Calculated properties

r²SCAN run on Pb3Yb4O12 (space group P-1) finished: E_form = -2.32 eV per atom
r²SCAN run on Zn3Al4 (space group C2/m) finished: E_form = 0.07 eV per atom
r²SCAN run on NpAgSb2 (space group P4/nmm) finished: E_form = -0.62 eV per atom
r²SCAN run on Rb2NpO4(O2) (space group Immm) finished: E_form = -2.02 eV per atom
r²SCAN run on MnRuP (space group Amm2) finished: E_form = -0.41 eV per atom
r²SCAN run on Ca2NpVO6 (space group P21/c) finished: E_form = -3.18 eV per atom
r²SCAN run on NiRhCuSn (space group F-43m) finished: E_form = -0.20 eV per atom
r²SCAN run on Pt2ScO6 (space group P-31m) finished: E_form = -1.43 eV per atom
r²SCAN run on BaAgGe2 (space group Cmcm) finished: E_form = -0.42 eV per atom
r²SCAN run on MnSn (space group P6/mmm) finished: E_form = -0.04 eV per atom
r2SCAN+rVV10 run on HgAu2Se2 (space group C2/m) finished: E_form = -0.10 eV per atom
r²SCAN run on Zr3RhSe (space group Cmcm) finished: E_form = -0.91 eV per atom
r²SCAN run on SrPt2GaGe (space group P4/nmm) finished: E_form = -0.90 eV per atom
r²SCAN run on Ca3Au7Si4 (space group C2/m) finished: E_form = -0.52 eV per atom
r2SCAN+rVV10 run on Ba3CeTiS6 (space group R-3c) finished: E_form = -2.32 eV per atom
r²SCAN run on LiHoO2 (space group P21/c) finished: E_form = -3.21 eV per atom
r²SCAN run on CaCeFeN3 (space group P21/m) finished: E_form = -0.98 eV per atom
r²SCAN run on Co3Zn2 (space group R-3m) finished: E_form = 0.04 eV per atom
r²SCAN run on ScMnRhPt (space group F-43m) finished: E_form = -0.91 eV per atom
r²SCAN run on AuSc4Se2S (space group P2/m) finished: E_form = -1.61 eV per atom
r²SCAN run on Sc5PSe5 (space group C2/m) finished: E_form = -1.92 eV per atom
r2SCAN+rVV10 run on C4H6EuN3O7 (space group P3221) finished: E_form = -1.03 eV per atom
r2SCAN+U run on Li4AlCr3O8 (space group P-1) finished: E_form = -2.57 eV per atom
r2SCAN+rVV10 run on Y5Ru2Te2 (space group Cmce) finished: E_form = -0.88 eV per atom